First-principles data

clean wurtzite ZnO(10$\bar{1}$0), surface Zn atom (bonded to 3 O, and to N of the adsorbate; 0.1 Å above the adsorbate-free surface's top heavy atom; one of 2 alike) beside the adsorbed product of the step SiH2(NEt2)2 → SiH2(NEt2)* + NEt2*, coverage 0.75 per nm²; PBEsol ΔSCF on r²SCAN+rVV10 geometries (remark: its lab check passed, but had no case like this; its calibration, in a metal, may not carry over; the product may have lower forms); E$_B$(Zn 2p3/2) (adsorbate-free surface E$_{vac}$ = 0, calibrated to one experimental line) 1026.03 eV